ωB97M-V//r²SCAN+rVV10 predicts that the etch reaction GaF3(s) + PEt3(g) → GaF3(PEt3)(g) of GaF3(s) (space group R-3c) (remark: only r2SCAN+rVV10 has a lab check's verdict) has an overall reaction energy per atom removed of 0.91 eV.